According to ωB97M-V//ωB97X-D3(BJ), the oxidative addition Ru(CH2CHCH2)2(g) + CH3OH(g) → RuH(CH2CHCH2)2(CH3O)(g) (remark: this method missed its lab check on activation energies) has a Δ‡H at 298 K (singlet PES, referenced to separated reactants) of 30.2 kJ mol⁻¹.

According to PW6B95-D3(BJ)//ωB97X-D3(BJ), the protolytic ligand substitution of SnCl4(g) with HN(CH3)2(g) that produces Sn(N(CH3)2)Cl3(g) and releases HCl(g) (remark: the same calculation in ωB97M-V missed its lab check on activation energies; the saddle lies below the separated products) has a Δ‡H at 298 K (singlet PES, referenced to separated reactants) of 40.7 kJ mol⁻¹.

According to ωB97M-V//ωB97X-D3(BJ), the gas-phase oxidative addition IrCp(CO) + HBr → IrHCpBr(CO) (remark: this method missed its lab check on activation energies; strong spin-orbit coupling is left out) has a H(TS) − H(separated reactants) at 298 K on the triplet (S = 1) surface of -23.1 kJ mol⁻¹.

According to ωB97M-V//ωB97X-D3(BJ), the gas-phase protolysis Rh(C2H4)2(acac) + N2H4 → Rh(NH2NH)(C2H4)2 + Hacac (Hacac: acetylacetone (enol), acac: acetylacetonate) (remark: this method missed its lab check on activation energies; the saddle lies below the separated products; a lower saddle may exist) has a Δ‡H at 298 K (singlet PES, referenced to separated reactants) of 86.3 kJ mol⁻¹.

At the ωB97M-V//ωB97X-D3(BJ) level, the gas-phase protolysis Mo(CH2CHCH2)Cp(CO)2 + HN(CH3)2 → Mo(N(CH3)2)Cp(CO)2 + CH3CHCH2 (remark: this method missed its lab check on activation energies) shows a Δ‡H at 298 K (singlet PES, referenced to separated reactants) of 109.1 kJ mol⁻¹.

At the r2SCAN-D4//ωB97X-D3(BJ) level, the gas-phase ligand-exchange reaction GeH2(CH2CH3)2 + Zn(C2H5)2 → GeH(CH2CH3)3 + ZnH(C2H5) (remark: not checked against measurements) shows a Δ‡H at 298 K (singlet PES, referenced to separated reactants) of 114.6 kJ mol⁻¹.

At the r2SCAN-D4//ωB97X-D3(BJ) level, the gas-phase silylation Mo((CH3)3CN)2Cl2 + SiH4 → Mo((CH3)3CN)2(SiH3)Cl + HCl (remark: not checked against measurements) shows a Δ‡H at 298 K (singlet PES, referenced to separated reactants) of 121.7 kJ mol⁻¹.

At the PW6B95-D3(BJ)//ωB97X-D3(BJ) level, the protonolysis reaction W(CH3)4(NH2)2(g) + NH3(g) → W(CH3)3(NH2)3(g) + CH4(g) (remark: the same calculation in ωB97M-V missed its lab check on activation energies) shows a Δ‡H at 298 K (singlet PES, referenced to separated reactants) of 59.0 kJ mol⁻¹.

At the ωB97M-V//ωB97X-D3(BJ) level, the gas-phase ligand-exchange reaction SiH(OCH3)3 + AlH3 → SiH2(OCH3)2 + AlH2(CH3O) (remark: not checked against measurements; the saddle lies below the separated products) shows a Δ‡H at 298 K (singlet PES, referenced to separated reactants) of -40.2 kJ mol⁻¹.

At the r2SCAN-D4//ωB97X-D3(BJ) level, the oxidative addition RhCl3(g) + H2S(g) → RhH(SH)Cl3(g) (remark: the same calculation in ωB97M-V missed its lab check on activation energies; the saddle lies below the product; a ground state's spin is unsure) shows a H(TS) − H(separated reactants) at 298 K on the triplet (S = 1) surface of -58.2 kJ mol⁻¹.

At the PW6B95-D3(BJ)//ωB97X-D3(BJ) level, the gas-phase abstraction Ga(C2H5)3 + CH3 → Ga(C2H4)(C2H5)2 + CH4 (remark: the same calculation in ωB97M-V missed its lab check on activation energies) shows an enthalpy of the doublet transition state relative to the separated reactants at 298 K of 33.2 kJ mol⁻¹.

According to ωB97M-V//ωB97X-D3(BJ), the gas-phase abstraction MoH2(EtCp)2 + OH → MoH2(cyclo[C(CHCH3)CHCHCHCH])(EtCp) + H2O (remark: this method missed its lab check on activation energies) has an enthalpy of the doublet transition state relative to the separated reactants at 298 K of -39.1 kJ mol⁻¹.

At the r2SCAN-D4//ωB97X-D3(BJ) level, the gas-phase reaction Ru(cyclo[CHCHCHCHN])(EtCp) + SiF(OSiH3)3 → Ru(cyclo[CHCHCHCHN])F + Si(OSiH3)3(cyclo[C(CH2CH3)CHCHCHCH]) (second reactant: a molecular model of a fluoride; surface modeled: silica) (remark: not checked against measurements; the saddle lies below the separated products) shows a Δ‡H at 298 K (singlet PES, referenced to separated reactants) of 260.7 kJ mol⁻¹.

At the r2SCAN-D4//ωB97X-D3(BJ) level, the gas-phase protolysis Ti(CH3)Cl3 + HN(CH3)2 → Ti(N(CH3)2)Cl3 + CH4 (remark: the same calculation in ωB97M-V missed its lab check on activation energies) shows a Δ‡H at 298 K (singlet PES, referenced to separated reactants) of 32.7 kJ mol⁻¹.

According to CCSD(T)//ωB97X-D3(BJ), the gas-phase ligand-exchange reaction TiF4 + BBr3 → TiBrF3 + BBr2F (remark: not checked against measurements; its basis overbinds saddles with such heavy atoms, so the barrier is probably too low) has a Δ‡H at 298 K (singlet PES, referenced to separated reactants) of 12.9 kJ mol⁻¹.

According to ωB97M-V//ωB97X-D3(BJ), the protonolysis reaction W(CH3O)2F4(g) + CH3OH(g) → W(CH3O)3F3(g) + HF(g) (remark: this method missed its lab check on activation energies) has a Δ‡H at 298 K (singlet PES, referenced to separated reactants) of 47.3 kJ mol⁻¹.

At the r2SCAN-D4//ωB97X-D3(BJ) level, the gas-phase reaction Rh(C2H4)(acac) + HF → RhH(C2H4)(acac)F (acac: acetylacetonate) (remark: the same calculation in ωB97M-V missed its lab check on activation energies) shows a Δ‡H at 298 K (singlet PES, referenced to separated reactants) of -28.4 kJ mol⁻¹.

According to ωB97M-V//ωB97X-D3(BJ), the gas-phase protolysis WO2Cl2 + (CH3)3CNH2 → WO2((CH3)3CNH)Cl + HCl (remark: this method missed its lab check on activation energies) has a Δ‡H at 298 K (singlet PES, referenced to separated reactants) of 32.1 kJ mol⁻¹.

At the PW6B95-D3(BJ)//ωB97X-D3(BJ) level, the gas-phase ligand exchange MoO(CH3)Cl3 + Al(CH3)3 → MoO(CH3)2Cl2 + Al(CH3)2Cl (remark: not checked against measurements) shows a Δ‡H at 298 K (singlet PES, referenced to separated reactants) of -34.2 kJ mol⁻¹.

At the ωB97M-V//ωB97X-D3(BJ) level, the gas-phase abstraction Sc(Me-amd)3 + H → Sc(CH3NC(CH3)NCH2)(Me-amd)2 + H2 (Me-amd: N,N'-dimethylacetamidinate) (remark: this method missed its lab check on activation energies) shows an enthalpy of the doublet transition state relative to the separated reactants at 298 K of 6.2 kJ mol⁻¹.

According to ωB97M-V//ωB97X-D3(BJ), the gas-phase protolysis Ru(MeCp)2 + CH3OH → Ru(CH3O)(MeCp) + MeCpH (MeCpH: 1-methylcyclopentadiene) (remark: this method missed its lab check on activation energies; the saddle lies below the separated products) has a Δ‡H at 298 K (singlet PES, referenced to separated reactants) of 199.9 kJ mol⁻¹.

At the r2SCAN-D4//ωB97X-D3(BJ) level, the protonolysis reaction BCl3(g) + CH3CH2OH(g) → BCl2OCH2CH3(g) + HCl(g) (remark: the same calculation in ωB97M-V missed its lab check on activation energies) shows a Δ‡H at 298 K (singlet PES, referenced to separated reactants) of 4.3 kJ mol⁻¹.

At the ωB97M-V//ωB97X-D3(BJ) level, the protonolysis reaction Ti(CH3O)2Cl2(g) + CH3OH(g) → Ti(CH3O)3Cl(g) + HCl(g) (remark: this method missed its lab check on activation energies; the saddle lies below the separated products) shows a Δ‡H at 298 K (singlet PES, referenced to separated reactants) of 8.2 kJ mol⁻¹.

At the r2SCAN-D4//ωB97X-D3(BJ) level, the gas-phase abstraction reaction between Cu(Me-amd) and CH3 producing Cu(CH3NC(CH3)NCH2) plus CH4 (Me-amd: N,N'-dimethylacetamidinate) (remark: the same calculation in ωB97M-V missed its lab check on activation energies) shows an enthalpy of the doublet transition state relative to the separated reactants at 298 K of -76.8 kJ mol⁻¹.